Calculated properties

compound	symmetry	system	method	remark	substitutional energy [eV]
YPt<sub>5</sub>Pd<sub>2</sub>	No. 55	point defect Cu<sub>Pd</sub>, 1 in 8	DFT (r2SCAN)	-	0.01
RbCuC2	P42/mmc	Sr substituting for Rb, 1 in 8	r2SCAN+D4	-	-0.69
La2Ru3Co	R-3m	Y substituting for La, 1 in 8	PET-OMat-S (machine-learned potential)	-	-0.45
BaSn<sub>2</sub>O<sub>3</sub>	No. 29	point defect As<sub>O</sub> (site 2 of 3), 1 in 12	rMS-RPBEl	doubtful: it includes the strain energy of another functional's geometry	3.78
Mg<sub>4</sub>Pd<sub>5</sub>Cu	No. 123	point defect Pt<sub>Pd</sub> (next to 4 Cu, 4 Mg and 6 Pd), 1 in 20	vdW-DF2	-	-0.21
Ga3PAsSb	Pm	Sn substituting for Ga (site 6 of 6), 1 in 12	DFT (r2SCAN)	doubtful	1.47
A15 Cr<sub>3</sub>Ir	-	point defect Li<sub>Ir</sub>, 1 in 8	DFT (r2SCAN)	-	2.03
aluminum	No. 139	point defect Be<sub>Al</sub>, 1 in 36	DFT (r2SCAN)	-	0.65
W<sub>2</sub>TiSiC<sub>4</sub>	No. 156	point defect Ge<sub>C</sub> (next to 4 W), 1 in 16	WC	doubtful: it includes the strain energy of another functional's geometry	1.86
ordered Sn<sub>0.4</sub>Ge<sub>0.2</sub>Si<sub>0.4</sub>	No. 12	point defect Al<sub>Ge</sub>, 1 in 6	MACE-MPA-0 (machine-learned potential)	-	0.42
Sc<sub>3</sub>Si<sub>2</sub>	No. 127	point defect As<sub>Si</sub>, 1 in 12	hybrid DFT (HSE06)	-	-1.09
BaCaZn	P4/nmm	Ag substituting for Zn, 1 in 8	DFT-PBEsol	-	-0.11